Calculated properties

r²SCAN+rVV10 run on α-cristobalite SiO2(101) surface with 4.9 single silanol groups per nm², band of the symmetric C-H stretch of CH3 bonded to C (mixed with the symmetric C-H stretch of CH2 bonded to C and N; 2 modes per cell) at the reacting site after the step O-H* + SiMe3(NEt2) → O-SiMe2(NEt2)* + CH4, 1.6 nm² cell (remark: not checked against measurements; the product may have lower forms) finished: infrared intensity (per cell, field normal to the surface) = 9.0 km/mol